First-principles data

* single Cl atom on RhAl(110) (Al/Rh termination) with 4.9 preadsorbed AlCl per nm², slab cell with a surface area of 1.01 nm²: r2SCAN+rVV10//rev-vdW-DF2 (remark: the same calculation in rev-vdW-DF2 missed its lab check on clean surfaces; an adsorbed state may be short-lived) adsorbate binding energy (negative = attractive) -3.41 eV, change in adsorption energy relative to the clean surface (positive = weaker binding) 0.28 eV
* an As dangling bond (backed by two Ga and one As) near the interface of Al2O3 on As-terminated GaAs(001), 1.6 Å into the GaAs from interface 2, the lower As-terminated (001) face of GaAs against Al2O3, total charge 0, reaction: As-H + H2O → As-OH + H2: r2SCAN meta-GGA (remark: one path at one site in one model; a route with other bond changes is lower; an end point may not be fully relaxed; more than one step, with one saddle converged; the path dips below its start; a lower spin state wasn't relaxed; not checked against measurements) ETS − EIS 2.43 eV
* InGaZnO₄ with an amorphous structure, In atom (bonded to 5 O; 3.20 Å from the defect) at an O vacancy holding one H (charge -1; as H on metal; the missing O was bonded to 3 In; nearest metals In at 1.7 Å, In at 1.8 Å, In at 2.2 Å, Zn at 3.1 Å and In at 3.2 Å): HSE06 on r2SCAN geometries (remark: such values missed their lab check, which had only other elements; a learned potential made the glass; it may ionize in a larger cell; metals trap two of the electrons, and in HSE06 such forms are almost never as stable as charge +1; the sign means little, as η is near 1) indium-115 quadrupolar coupling C_Q -210 MHz
* interstitial H near the interface of Al2SiO5 on GaN(0001), 2.8 Å into the amorphous Al2SiO5 from interface 2, the N face, (000-1), of GaN against Al2SiO5, bonded to 1 O at charge +1, bonded to 1 Al at charge -1: r2SCAN meta-GGA (remark: one site in one model; one charge is only metastable; its depth differs with its charge; the same calculation in HSE06 missed its lab check) energy of the +1/0 transition level relative to the valence-band edge of GaN 4.03 eV
* amorphous 5:1:6 indium-gallium-zinc oxide, O atom (bonded to 3 In and 1 Zn; 2.69 Å from the defect) at interstitial H (charge -1; as H on metal; nearest metals Zn at 1.7 Å, Zn at 1.9 Å, In at 2.3 Å, Zn at 2.5 Å and Zn at 3.1 Å): r2SCAN meta-GGA (remark: such values missed their lab check; a learned potential made the glass; usually not the lowest form at this charge; includes a lasting rearrangement of the glass; the sign means little, as η is near 1) ¹⁷O C_Q -2.58 MHz, quadrupolar asymmetry parameter ηQ 1
* Ga dangling bond (backed by two As and one O) with added SH near the interface of Al2O3 on cation-terminated In0.5Ga0.5As(001), 0.3 Å from interface 2 on the In₀.₅Ga₀.₅As side, bottom cation-terminated In₀.₅Ga₀.₅As(001) surface in contact with Al₂O₃: HSE06 hybrid DFT (remark: one site in one model; the passivant also bonds to other atoms) net spin magnetic moment in charge state 0 0.00 μB
* gaseous Ti(MeCp)I3, name: triiodo(methylcyclopentadienyl)titanium: G0W0@ωB97X-D3(BJ)//ωB97X-D3(BJ) (remark: not checked against measurements) ionisation energy of occupied level 13, counted from the highest, degenerate levels grouped 14.7 eV, ionisation energy of occupied level 14, counted from the highest, degenerate levels grouped 15.3 eV, ionisation energy of occupied level 15, counted from the highest, degenerate levels grouped 15.3 eV, ionisation energy of occupied level 16, counted from the highest, degenerate levels grouped 17.6 eV, ionisation energy of occupied level 17, counted from the highest, degenerate levels grouped 18.6 eV, ionisation energy of occupied level 18, counted from the highest, degenerate levels grouped 19.0 eV
* aqueous cleavage of the Si-N bond of Si(OSi(OH)3)(OH)2-NHSiH3 (a cluster model of nitride with silica on it) by two HF, 1 M pre-complexed etchant, +3 explicit H2O, associative route: B3LYP-D4/C-PCM (remark: this method missed its lab check; ωB97M-V's Si-N barriers are far below those from measured etch rates) ΔG(lower → upper point) at T = 25 °C using the barrier-determining pair from ωB97M-V 23.3 kJ/mol
* t-ZrO₂ (101) slab in vacuum (P42/nmc, 6 cation layers), indexed on a 3.6 × 3.6 × 5.2 Å cell, with 2 H2O taken up on each face, doped with 1 Sr for Zr and 1 O vacancy per 45 Å² cell, dopants in the outermost cation layer: r2SCAN on r2SCAN+rVV10 geometries (remark: not checked against measurements; sensitive to the arrangement of H) change in vacuum-level discontinuity on dopant incorporation (surface near the dopants minus remote surface) -1.14 eV
* clean monoclinic ZrO₂(001), ordered monolayer of the amine C8H19N (R-NH2 → RNH2*, R = octyl), coverage 3.73 molecules nm⁻², 1 per surface cell: rev-vdW-DF2 (remark: this kind of calculation missed its lab check) height of the monolayer's topmost atom above that of the uncoated surface, excluding hydrogen atoms 7.7 Å
* amorphous In-Ga mixed oxide with a molar In-to-Ga ratio of 1:1, In atom (bonded to 6 O at 2.10 to 2.27 Å), quenched sample no. 6, free of defects: HSE06 on r2SCAN geometries (remark: such values missed their lab check, which had only other elements; a learned potential made the glass) indium-115 quadrupolar coupling C_Q 159 MHz
* (-111) facet of monoclinic HfO₂ hydroxylated to 2.3 terminal and 2.3 bridging OH sites per nm², gain peak (mostly the O-H stretch of hydrogen-bonded OH bonded to two Hf; the highest in wavenumber of 3 such) in the infrared difference spectrum (after less before, reacting groups only, field normal to the surface, 20 cm-1 line width) of the step O-H* + TaCl5 → O-TaCl4* + HCl, 1.3 nm² per periodic cell: r2SCAN+rVV10 (remark: not checked against measurements; the product may have lower forms) ΔIIR gained per cell (equal-height single line) 260 km/mol
* O-vacancy defect near the interface of an amorphous HfO₂ film on amorphous SiO₂, 5.6 Å into the amorphous HfO2 from interface 2, total charge +1, reaction: H in the O vacancy → the vacancy + H on a nearby anion: HISS + transition-state theory with a kT/h prefactor (remark: one path at one site in one model; the products have a lower arrangement; not checked against measurements) zero-point-corrected log10 of the reverse reaction rate in s⁻¹ at 125 °C 6.1, zero-point-corrected log10 of the reverse reaction rate in s⁻¹ at 400 °C 9.1
* interstitial O near the interface of amorphous ZrO2 on amorphous Al2O3, 4.4 Å into the amorphous ZrO2 from interface 2, bonded to 2 O + 1 Zr at charge +2, bonded to 3 Zr at charge -2: HISS (remark: one site in one model; the same calculation in HSE06 missed its lab check) thermodynamic transition level ε(+1/0) relative to the valence band maximum of amorphous ZrO₂ 1.85 eV
* the reaction Si2H6* → SiH3SiH2* + H* on Si-terminated PtSi(011) (axes b < a < c) precovered with 15.8 Si per nm², 1.58 nm² cell: RPBE//rev-vdW-DF2 (remark: not checked against measurements; the surface itself rearranges; the layer rearranges into a lower form than its reference; an adsorbed state may be short-lived; the search may have missed a lower arrangement of the layer) ΔEr (each adsorbed species calculated separately) -1.12 eV
* N replacing O, plus added H, near the interface of an amorphous HfO₂ layer on amorphous In₃GaZn₂O₈, at a depth of 0.5 Å in amorphous In₃GaZn₂O₈ from interface 1: r2SCAN meta-GGA (remark: one site in one model; shallow levels aren't counted; the passivant doesn't stay bonded at the defect; includes a wider rearrangement of the stack; a more oxidized form may be more stable) stable charge state at the a-In₃GaZn₂O₈ VBM 6 e, stable charge state with the Fermi level at the conduction band minimum of a-In₃GaZn₂O₈ 0.00 e
* the aqueous oxidation of the Ge-Ge bond of GeH2(GeH3)-GeH3 (a cluster model of germanium) by HO2⁻, no further explicit waters, etchant at 1 mol/L, one-step oxidation: ωB97M-V/SMD//B3LYP-D4 (remark: this method missed its lab check; with so few waters the separated reactants lie too high, so the etchant seems too reactive) ΔE_elec of the reactant complex vs. separated reactants -13.7 kJ/mol, electronic energy of the transition state relative to the separated reactants (2 Ge-O bonds form, Ge-Ge breaks and O-O breaks) 54.6 kJ/mol, electronic energy of the post-reaction complex with respect to the separated reactants -367.2 kJ/mol
* interstitial Mo in amorphous W₂N, atom relaxed after insertion at the largest voids, unweighted mean over sites: r2SCAN meta-GGA (remark: this method missed its lab check; a learned potential made the glass; some hops end in hardly any well; single hops understate the barrier to diffusion) lowest hopping barrier (single jump) 1.17 eV
* amorphous Ga-Zn mixed oxide with a molar Ga-to-Zn ratio of 1:5, O atom (neighbours Ga at 1.91 Å (which has 5 O), Zn at 1.93 Å (4 O), Zn at 2.05 Å (4 O), Zn at 2.08 Å (4 O); 2.76 Å from the defect) at interstitial H (charge -1; as H on metal; nearest metals Zn at 1.6 Å, Ga at 2.6 Å, Zn at 2.7 Å, Zn at 3.0 Å and Ga at 3.0 Å): HSE06 ΔSCF on r2SCAN geometries (remark: not checked against measurements; a learned potential made the glass; usually not the lowest form at this charge; includes a lasting rearrangement of the glass; without the cell's charged background, about 0.2 eV higher per unit of positive charge) ΔEB(O 1s) with respect to the pristine-film O average 0.18 eV
* MoP (P-6m2, No. 187), freestanding [0001]-oriented nanowire, 2.05 nm in diameter,, wire stoichiometry Mo₃₇P₃₆, 73 atoms in the 1D unit cell: PBEsol on rescaled r2SCAN geometries (remark: not checked against measurements) formation energy per atom relative to the bulk compound at 0 K (chemical potential of excess atoms taken from molybdenum metal) 0.444 eV per atom, surface energy per nominal area at 0 K (excess atoms referenced to Mo metal) 2.57 J/m2
* HfB₂ (P6/mmm, No. 191), Oᵢ migration, O in 2-fold B coordination at the rate-determining saddle point for three-dimensional diffusion: r2SCAN meta-GGA O Bader charge -1.60 e, volume of the O atom's Bader basin 8.2 Å^3
* 4H-SiC, B_{Si}-Mg_{Si} associate, both on k sites of Si, spin moment 3 μB in charge state 0 and 2 μB in charge state -1, metastable in charge state -1: DD-r2SCAN (remark: the spin is unsure; such values missed their lab check) ΔE_rel at q = 0, initial geometry q = -1 0.30 eV, S (q = 0, from the q = -1 geometry) 4.6, energy of the effective phonon mode at charge 0, 1D configuration coordinate for the 0/-1 transition 55 meV, ΔE_rel at q = -1, initial geometry q = 0 0.31 eV, S (q = -1, from the q = 0 geometry) 4.3, energy of the effective phonon mode at charge -1, 1D configuration coordinate for the 0/-1 transition 63 meV
* gaseous TiCl3(hfac), name: trichloro(hexafluoroacetylacetonato)titanium: ωB97X-D3(BJ) zero-point energy 1.979 eV
* elementary step SiF₄* → SiF₃* + F* on the Si-terminated (210) surface of HfSi (cell with b < c < a): RPBE//rev-vdW-DF2 (remark: not checked against measurements) ΔEr (each adsorbed species calculated separately) -0.75 eV